Calculated properties

Calculations on silver tetracyanoborate (space group P$\bar{4}$3m, No. 215) (ε_[001] = +1.6%, uniaxial) with HSE06 yield a calculated minimum direct band gap of 6.152 eV, an E(ε) − E(0) of 0.124 meV atom⁻¹ and a σ (uniaxial, tension positive) of 0.111 GPa. Calculations on Ta$_4$FeIr$_3$ (space group I4/mmm, No. 139) (in the Hf$_4$FeIr$_3$ lattice) with HSE06 yield a calculated energy gap of 0.00 eV. Calculations on MgBeZn$_4$S$_6$ (space group Cm, No. 8) (ε_[100] = +1%, uniaxial) with PBEsol yield an average electron effective mass of 0.22 m_0. With EAM (force field), we obtain for Co$_2$NiPd (space group P2$_1$/m, No. 11) (remark: without LO-TO splitting) an ω$_{max}$(Γ) of 290 cm⁻¹.